According to SevenNet-0+D3(BJ) (machine-learned potential), trigonal Ag3ScY2S6 (P31m) has a volume of 21.9 Å^3/atom.
At the HSE level, a neutral O vacancy (V_O) (4-fold site) in orthorhombic PdCaO3 (Cmcm) (supercell size: 30 atoms, reference: pure elements) (remark: doubtful: it includes the strain energy of another functional's geometry) shows a formation energy E_f of 1.88 eV.
According to OFR2, a Br-for-Te substitution (Br_Te) (next to 2 Hg and 2 Zn) in orthorhombic ordered Hg0.25Zn0.75Te (Pmm2) (1/16 substitution) (remark: doubtful: it includes the strain energy of another functional's geometry) has a substitution energy E_sub of 0.17 eV.
According to PBEsol+DMFT, Ti substituting for Co in CsCl-type CoSi (Pm-3m) (12.5% Ti) has a maximum PM-phase persistent d-shell moment of 0.255 μB and a max. d-shell μ_inst of 1.692 μB.